Y2Pd3CuSi4 (P-4m2, no. 115); DFT (r2SCAN); permittivity at 633 nm (ε1) -2.1; permittivity at 633 nm (ε2) 12
Ca2Ag6P5 (I4/mmm); DFT (r2SCAN); permittivity at 633 nm (ε1) 5.0; permittivity at 633 nm (ε2) 9.3
Mg2Sn (Pnma); DFT (r2SCAN); permittivity at 633 nm (ε1) 19; permittivity at 633 nm (ε2) 34
Sc2RuZn (P4/mmm, no. 123); DFT (r2SCAN); permittivity at 633 nm (ε1) 2.9; permittivity at 633 nm (ε2) 18
SrAg2Ga2 (P4/nmm, no. 129); DFT (r2SCAN); permittivity at 633 nm (ε1) -16; permittivity at 633 nm (ε2) 12
ordered Ba0.5Sr0.5Zn2 (Immm, no. 71); DFT (r2SCAN); permittivity at 633 nm (ε1) -11; permittivity at 633 nm (ε2) 7.9
HfNi3 (P6_3/mmc, no. 194); DFT (r2SCAN); permittivity at 633 nm (ε1) 3.5; permittivity at 633 nm (ε2) 31
Rh5Ge3 (Pbam, no. 55); DFT (r2SCAN); permittivity at 633 nm (ε1) -0.05; permittivity at 633 nm (ε2) 27
Pd2RhSb (P4/mmm); DFT (r2SCAN); permittivity at 633 nm (ε1) 1.4; permittivity at 633 nm (ε2) 31
Zr2AuGa3 (Fmmm, no. 69); DFT (r2SCAN); permittivity at 633 nm (ε1) 6.7; permittivity at 633 nm (ε2) 20
Pd6Pt5Sn (Cmmm, no. 65); DFT (r2SCAN); permittivity at 633 nm (ε1) -16; permittivity at 633 nm (ε2) 20
Ba2PtSn3 (Pmm2, no. 25); DFT (r2SCAN); permittivity at 633 nm (ε1) 1.4; permittivity at 633 nm (ε2) 13
GdYO2 (R-3m, no. 166); DFT (r2SCAN); permittivity at 633 nm (ε1) -2.0; permittivity at 633 nm (ε2) 7.3
ScMg2ZrAg2Au2 (P-4m2, no. 115); DFT (r2SCAN); permittivity at 633 nm (ε1) -3.2; permittivity at 633 nm (ε2) 12
In2SnSbTe4 (P2/m); r2SCAN+rVV10; permittivity at 633 nm (ε1) -11; permittivity at 633 nm (ε2) 40
Sc3Mg7 (C2/m, no. 12); DFT (r2SCAN); permittivity at 633 nm (ε1) -7.8; permittivity at 633 nm (ε2) 19